Q: What does r²SCAN+D3(BJ) give for a sheet of Sb2STe2 [P2/m] (3 layers)?
A: The EA is 4.70 eV.

Q: What does GGA-PBEsol give for trigonal ordered AlP$_{0.25}$As$_{0.25}$Sb$_{0.5}$(11$\bar{2}$0) surface [P3m1, #156] (8.3 Å thick film)?
A: The EA is 3.99 eV.

Q: What does GGA-PBEsol give for rhombohedral NiPbF$_{6}$(10$\bar{1}$0) surface [R$\bar{3}$, #148] (6.0 Å thick film)?
A: The EA is 7.38 eV.

Task: estimate the GGA-PBEsol result for an atomically thin sheet of CeH2P2O6 [P-3m1] (1 layer).
Answer: EA 5.04 eV

Q: What does GGA-PBEsol give for cubic SrGeF$_{6}$(1 1 0) surface [Fm$\bar{3}$m, #225] (8.9 Å thick film)?
A: The EA is 3.18 eV.

Task: estimate the HSE03 result for the (100) surface of Rb4OBr2 [I4/mmm] (8.1 Å film).
Answer: EA 1.58 eV

Task: estimate the r²SCAN+D4 result for monoclinic In$_{5}$GaSb$_{6}$(1 0 0) surface [C2, #5] (6.8 Å thick film).
Answer: EA 4.27 eV

Task: estimate the r²SCAN+D3(BJ) result for hexagonal LiBa$_{2}$CuP$_{2}$(11$\bar{2}$0) surface [P$\bar{6}$m2, #187] (8.6 Å thick film).
Answer: EA 1.80 eV

Task: estimate the LDA result for the (100) surface of LaZnSi [I-4m2] (4.2 Å film).
Answer: EA 2.98 eV

Task: estimate the HSE06 result for the (11-20) surface of ZrTiNi2Ge2 [R3m] (4.0 Å film).
Answer: EA 3.45 eV

Task: estimate the r²SCAN+rVV10 result for the (11-20) surface of MgLa2NbO6 [R-3] (5.7 Å film).
Answer: EA 2.99 eV

Task: estimate the r²SCAN result for the (010) surface of MgCN2 [Pnma] (4.9 Å film).
Answer: EA 1.60 eV

Task: estimate the HISS result for orthorhombic ordered In$_{0.6}$Ga$_{0.4}$As$_{0.6}$Sb$_{0.4}$(1 0 0) surface [Imm2, #44] (6.5 Å thick film).
Answer: EA 4.46 eV

Task: estimate the HSE06 result for trigonal RaCoO$_{6}$At(11$\bar{2}$0) surface [P312, #149] (5.2 Å thick film).
Answer: EA 4.38 eV

Task: estimate the LDA result for tetragonal AlB$_{2}$As$_{3}$(1 0 0) surface [I$\bar{4}$m2, #119] (3.5 Å thick film).
Answer: EA 4.23 eV

Task: estimate the TM result for the (10-10) surface of Cd6S2Se3Te [P31m] (12.9 Å film).
Answer: EA 4.21 eV